## KAuCO3 (space group No. 73)
DFT-HSE06 results
theoretical minimum vertical gap between the valence and conduction bands: 3.30 eV
theoretical E_gap with SO coupling: 3.10 eV
theoretical minimum direct band gap with spin-orbit coupling: 3.16 eV

## Sr3GeO (space group No. 62)
GW (G0W0@r2SCAN) results
theoretical minimum vertical gap between the valence and conduction bands: 0.99 eV
Z factor at the valence band edge: 0.74
Z_CBM: 0.75
theoretical E_gap with SO coupling: 0.96 eV
theoretical minimum direct band gap with spin-orbit coupling: 0.96 eV

## Rb3Bi3UTe8 (space group No. 166)
r2SCAN+rVV10 results
4p orbital population per Rb atom (occupied states): 6.0
band center ε_4p − E_VBM of occupied Rb states: -11.37 eV
6s orbital population per Bi atom (occupied states): 2.0
band center ε_6s − E_VBM of occupied Bi states: -10.51 eV
6p orbital population per Bi atom (occupied states): 2.5
6d orbital population per U atom (occupied states): 2.4

## La3FeBi (space group R3m)
r2SCAN+rVV10 results
closest La–Fe contact distance: 2.47 Å
closest La–Bi contact distance: 3.69 Å

## CaCo2GeAs (space group No. 107)
DFT-r2SCAN results
Co quadrupolar coupling constant C_Q (absolute value): 26.2 MHz
highest Co NQR frequency: 5.43 MHz
V_zz(Ge): 11.3 ×10²¹ V/m²
asymmetry parameter of the electric field gradient at Ge: 0.12
Ge quadrupolar coupling constant C_Q (absolute value): 53.6 MHz
highest Ge NQR frequency: 8.92 MHz

## Sr3B2N4 (space group No. 19)
DFT-HSE06 results
theoretical band gap: 3.93 eV

## Rb3LaBi2S6 (space group C2/m)
DFT-HSE06 results
theoretical minimum vertical gap between the valence and conduction bands: 2.93 eV
theoretical E_gap with SO coupling: 2.31 eV
theoretical minimum direct band gap with spin-orbit coupling: 2.31 eV

## Nb2NiSi2 (space group No. 12)
DFT-r2SCAN results
electronic density of states at the Fermi level N(E_F): 0.17 per eV per atom

## C40H16Br2N8O2 (space group No. 5)
r2SCAN+rVV10 results
electron DOS mass m_de: 3.4 m₀
effective density of states in the conduction band at 300 K: 1.6e+20 cm^-3
energy offset of the second conduction band from the first: 0.04 eV
hole mass: 43 m₀
hole DOS mass m_dh: 11 m₀
effective DOS N_v (T = 300 K): 8.7e+20 cm^-3

## Cu14AuGe (space group No. 38)
DFT-r2SCAN results
plasma frequency: 6.11 eV
Fermi-surface rms average of v_F: 7.47 ×10⁵ m/s
interconnect figure of merit ρλ: 10.6 ×10⁻¹⁶ Ω m²
lowest plasma frequency ω_p: 5.96 eV
ħω_p (max): 6.24 eV
resistivity–mean free path product along the best axis: 10.3 ×10⁻¹⁶ Ω m²

## MgV6P4 (space group No. 187)
DFT-r2SCAN results
theoretical band gap: 0.00 eV

## Sc4ZrCo (space group No. 123)
r2SCAN + spin-orbit coupling results
spin-only saturation magnetization μ₀M_s: 0.09 T

## ScPtGaGe (space group No. 36)
DFT-r2SCAN results
Sc 3d PDOS at E_F (states/eV/Sc atom): 0.69
Pt 5d PDOS at E_F (states/eV/Pt atom): 0.29
Ga 4s PDOS at E_F (states/eV/Ga atom): 0.086
Ga 4p PDOS at E_F (states/eV/Ga atom): 0.19
Ge 4s PDOS at E_F (states/eV/Ge atom): 0.092
Ge 4p PDOS at E_F (states/eV/Ge atom): 0.19

## TiRh4 (space group No. 87)
DFT-r2SCAN results
worst-axis resistivity scaling figure of merit ρ_0 × λ: 13.2 ×10⁻¹⁶ Ω m²

## TaV2Ge6 (space group No. 21)
DFT-r2SCAN results
4p orbital population per Ge atom (occupied states): 2.7
centroid of the occupied Ge 4p PDOS (E_F = 0): -4.41 eV

## BaSn3S6 (space group No. 11)
r2SCAN+rVV10 results
m_h* along b: 1.2 m₀
hole eff. mass (5° from c): 2.5 m₀
effective hole mass along a direction tilted 5° from the normal to the b–c plane: 16 m₀

## MnScIrO6 (space group No. 163)
r2SCAN+U results
μ_Mn: 2.97 μB
μ_Ir: -0.81 μB
μ_O: -0.20 μB

## Sc2TiGa9 (space group P4/mmm)
DFT-r2SCAN results
spectral reflectance R(λ) at 450 nm: 62 %
spectral reflectance R(λ) at 550 nm: 66 %
spectral reflectance R(λ) at 633 nm: 63 %
spectral reflectance R(λ) at 650 nm: 62 %

## Ti4Bi3 (space group No. 220)
DFT-r2SCAN results
theoretical band gap: 0.00 eV

## MgMnAu2 (space group No. 123)
DFT-r2SCAN results
real dielectric function ε_1(633 nm): -13
ε″(633 nm): 15

## Sr2CuAuAs2 (space group No. 187)
DFT-HSE06 results
theoretical E_gap with SO coupling: 0.00 eV

## Ba2SrIn2Bi4 (space group No. 12)
r2SCAN+rVV10 results
stiffness matrix element C46: 1.3 GPa

## BaB4O6F2 (space group No. 9)
DFT-r2SCAN results
G-modulus: 20.0 GPa
Young modulus: 50.9 GPa
Poisson's ratio: 0.27
theoretical density: 2.71 g cm⁻³
modulus of hydrostatic compression: 25.4 GPa
A_U: 16

## NiO2 (space group R-3m)
r2SCAN+U+rVV10 shifted to the HSE06 gap results
ordinary index n_o at 589 nm (E ⊥ c): 3.54
real part of the refractive index for E ∥ c at 589 nm: 2.73

## NiV2S5 (space group No. 63)
r2SCAN+rVV10 results
largest spin magnetic moment in an atom-centered sphere: 0.21 μB
energy by which the best altermagnetic configuration is favored over the best non-altermagnetic one: -0.2 meV per magnetic atom

## BaCo2GeP (space group No. 107)
DFT-r2SCAN results
ε_2 at 3 eV excluding the intraband (Drude) term: 9.8
ε_2 at 5 eV excluding the intraband (Drude) term: 6.1

## MnCoIr6 (space group No. 123)
DFT-r2SCAN results
L* value: 87
CIELAB a*: 1
b* (CIELAB color): -2
chroma (C*_ab): 2

## BaPdPtBi2 (space group No. 11)
r2SCAN+rVV10 results
worst-axis resistivity scaling figure of merit ρ_0 × λ: 48.8 ×10⁻¹⁶ Ω m²

## La5As4Br (space group No. 87)
r2SCAN+rVV10 results
absorption cross section per unit volume of a small sphere in water from 400 to 700 nm: 9.5 μm²/μm³
absorption cross section per unit volume of a small sphere in water from 700 to 1350 nm: 15 μm²/μm³

## Ag3Mg2PtO6 (space group No. 12)
DFT-r2SCAN results
G-modulus: 38.7 GPa
Young modulus: 105 GPa
Poisson's ratio: 0.36
theoretical density: 7.35 g cm⁻³
modulus of hydrostatic compression: 121 GPa
A_U: 4.4

## Cs2SiO2(OH)2 (space group No. 2)
r2SCAN shifted to the HSE06 gap results
E_onset (direct absorption, α = 1/μm): 6.39 eV
theoretical absorption edge offset above E_g: 0.81 eV
E_onset (direct absorption, α = 10/μm): 7.06 eV
direct absorption coefficient at 589 nm: 0.00 per μm
photovoltaic efficiency limit of a 0.5 μm film from direct optical transitions: 0.0 %

## TlCoCl3 (space group No. 61)
r2SCAN+U results
net magnetic moment μ: 0.00 μB/atom